DFT-r2SCAN predicts that tetragonal barium dicarbide has a magnetic moment of 0.00 μB per atom.

G0W0 from r²SCAN gives praseodymium stannate (Fd-3m) (remark: 4f levels left out) a computed excess of the least direct gap over the band gap by G0W0, before the exciton of 0.00 eV.

DFT-HSE06 gives Ca2Sb2O5 (P2_1/m) a computed least direct gap of 3.08 eV, a computed band gap with spin-orbit coupling of 2.85 eV, a density of 4.33 g/cm³ and an energy above competing phases of -29 meV/atom.

r²SCAN+rVV10 predicts that Mg2RhAg (P4/mmm) has a density of 6.70 g/cm³, an energy above competing phases of -1 meV/atom, a cohesive energy of 3.52 eV/atom and a states at Fermi level of 0.31 per eV per atom.